DFT results

Crystal & System & Theory & Remark & Result \\
\hline
an adlayer of atomic O on Al/Cu-terminated η2-CuAl(001) (axes b < c < a) & 1.23 nm² cell & r2SCAN+rVV10//rev-vdW-DF2 & not checked against measurements; lies above a mixture of thinner and denser layers in rev-vdW-DF2 & E_f per adsorbate at 2.4 nm⁻² (average, referenced to O₂(g)) -3.85 eV \\
adlayer of PtCp on Pt(111) & 1.69 nm² cell & RPBE//rev-vdW-DF2 & not checked against measurements & mean formation energy per adsorbate at 5.3 per nm², against Pt(s), CH₄(g) and H₂(g) 7.75 eV \\
CH₃O on Ti₅Si₃(0001) with mixed Si/Ti termination & 1.44 nm² cell & RPBE//rev-vdW-DF2 & not checked against measurements; the surface itself rearranges; the program warned about an electronic state & adlayer formation energy per adsorbate at 9.7 nm⁻², from CH₄(g), H₂O(g) and H₂(g) 0.92 eV \\
CH₂CHCH₂ adlayer on the Al-terminated Ni₂Al₃(101̄1) surface & 1.21 nm² cell & r2SCAN+rVV10//rev-vdW-DF2 & not checked against measurements & average formation energy per adsorbate with respect to CH₄ and H₂ gases, 0.8 adsorbates/nm² 1.92 eV; average formation energy per adsorbate with respect to CH₄ and H₂ gases, 1.7 adsorbates/nm² 2.01 eV; average formation energy per adsorbate with respect to CH₄ and H₂ gases, 2.5 adsorbates/nm² 2.08 eV; average formation energy per adsorbate with respect to CH₄ and H₂ gases, 3.3 adsorbates/nm² 2.27 eV; average formation energy per adsorbate with respect to CH₄ and H₂ gases, 4.1 adsorbates/nm² 2.48 eV; average formation energy per adsorbate with respect to CH₄ and H₂ gases, 5.0 adsorbates/nm² 2.69 eV \\
N,N'-dimethylacetamidinate on RuAl(110) with mixed Al–Ru termination & 1.77 nm² cell, Me-amd: N,N'-dimethylacetamidinate & r2SCAN+rVV10//rev-vdW-DF2 & not checked against measurements; the slab's lower magnetic state isn't used & adlayer formation energy per adsorbate at 0.6 nm⁻², from CH₄(g), NH₃(g) and H₂(g) 3.28 eV; adlayer formation energy per adsorbate at 1.1 nm⁻², from CH₄(g), NH₃(g) and H₂(g) 3.21 eV; adlayer formation energy per adsorbate at 1.7 nm⁻², from CH₄(g), NH₃(g) and H₂(g) 3.17 eV; adlayer formation energy per adsorbate at 2.3 nm⁻², from CH₄(g), NH₃(g) and H₂(g) 3.23 eV; adlayer formation energy per adsorbate at 2.8 nm⁻², from CH₄(g), NH₃(g) and H₂(g) 3.27 eV; adlayer formation energy per adsorbate at 3.4 nm⁻², from CH₄(g), NH₃(g) and H₂(g) 3.39 eV \\
adsorbed HCOO on the (100) surface of rhodium & 1.16 nm² cell & RPBE//rev-vdW-DF2 & - & adlayer formation energy per adsorbate at 0.9 nm⁻², from H₂O(g), CH₄(g) and H₂(g) 1.84 eV; adlayer formation energy per adsorbate at 2.6 nm⁻², from H₂O(g), CH₄(g) and H₂(g) 1.88 eV; adlayer formation energy per adsorbate at 4.3 nm⁻², from H₂O(g), CH₄(g) and H₂(g) 1.88 eV; adlayer formation energy per adsorbate at 5.2 nm⁻², from H₂O(g), CH₄(g) and H₂(g) 1.90 eV; adlayer formation energy per adsorbate at 6.9 nm⁻², from H₂O(g), CH₄(g) and H₂(g) 2.05 eV; adlayer formation energy per adsorbate at 7.7 nm⁻², from H₂O(g), CH₄(g) and H₂(g) 2.33 eV \\
N(CH₃)₂ adlayer on the Al-terminated NiAl(100) surface & 1.0 nm² cell & r2SCAN+rVV10//rev-vdW-DF2 & not checked against measurements & adlayer formation energy per adsorbate at 1.0 nm⁻², from CH₄(g), NH₃(g) and H₂(g) 0.53 eV; adlayer formation energy per adsorbate at 2.0 nm⁻², from CH₄(g), NH₃(g) and H₂(g) 0.57 eV; adlayer formation energy per adsorbate at 3.0 nm⁻², from CH₄(g), NH₃(g) and H₂(g) 0.62 eV; adlayer formation energy per adsorbate at 4.0 nm⁻², from CH₄(g), NH₃(g) and H₂(g) 0.70 eV; adlayer formation energy per adsorbate at 5.0 nm⁻², from CH₄(g), NH₃(g) and H₂(g) 0.82 eV; adlayer formation energy per adsorbate at 6.0 nm⁻², from CH₄(g), NH₃(g) and H₂(g) 1.30 eV \\
O* on Al-terminated D023-ZrAl₃(110) & 1.47 nm² cell & RPBE//rev-vdW-DF2 & not checked against measurements; lies above a mixture of thinner and denser layers in rev-vdW-DF2 & E_f per adsorbate at 4.1 nm⁻² (average, referenced to O₂(g)) -3.85 eV; E_f per adsorbate at 6.1 nm⁻² (average, referenced to O₂(g)) -3.85 eV \\